Computed values

SevenNet-0+D3(BJ) (machine-learned potential) run on Ga3Al2BAsSb5 in P1, no. 1, neutral native B interstitial, pure-element reservoirs, 24-atom supercell finished: ΔE_f = 1.36 eV
MACE-MPA-0+D3(BJ) (machine-learned potential) run on MgSn5O6 in Cm, neutral O vacancy (site 2 of 3), 36-atom cell, from the pure elements finished: ΔE_f = 3.94 eV
r2SCAN run on KAlMo2O8 in P-3m1, no. 164, neutral native Mo interstitial, pure-element reservoirs, 36-atom supercell (remark: doubtful: it includes the strain energy of another functional's geometry) finished: ΔE_f = 4.10 eV
PBE run on ordered Mg0.75Cd0.25S in Pm-3m, no. 221, neutral vacancy on the S sublattice (next to 6 Mg), pure-element reservoirs, 32-atom supercell (remark: doubtful) finished: ΔE_f = 4.08 eV
r2SCAN+D3(BJ)-ATM run on 1T-TiSe2, neutral vacancy on the Se sublattice, 27-atom cell, Ti-rich growth conditions finished: ΔE_f = 0.33 eV
PBE run on Ga in Cmce, no. 64, neutral B in an interstitial position, pure-element reservoirs, 32-atom supercell (remark: doubtful) finished: ΔE_f = 2.34 eV
PBE+D3(BJ) run on Mg2ZnO3 in C2/m, no. 12, neutral vacancy on the O sublattice (next to 6 Mg), in-plane biaxial strain of -1%, (11-20) orientation (pseudocubic {110}), 24-atom simulation cell, elemental phases as reference (remark: doubtful: it includes the strain energy of another functional's geometry) finished: ΔE_f = 6.90 eV
PBEsol run on FePtNi6 in Fm-3m, no. 225, neutral Ni-on-Pt antisite defect, pure-element reservoirs, 32-atom supercell finished: ΔE_f = 0.32 eV
rev-vdW-DF2 run on C in Fmmm, no. 69, neutral monovacancy, pure-element reservoirs, 24-atom supercell finished: ΔE_f = 7.85 eV [measured: C (graphite, P63/mmc): vacancy formation energy = 7 eV (experimental estimate)]
PBEsol run on ordered Sn0.75Si0.25O2 in Cmmm, no. 65, neutral native O interstitial, pure-element reservoirs, 24-atom supercell finished: ΔE_f = 1.98 eV
PET-OMat-S (machine-learned potential) run on Sn3Ge4Si3 in Cm, neutral Ge-on-Si antisite (next to 1 Ge and 3 Si), 30-atom cell, from the pure elements finished: ΔE_f = -0.17 eV
LDA run on Cu2Zn in I4/mmm, no. 139, neutral N in an interstitial position, pure-element reservoirs, 27-atom supercell (remark: doubtful: it includes the strain energy of another functional's geometry) finished: ΔE_f = 0.91 eV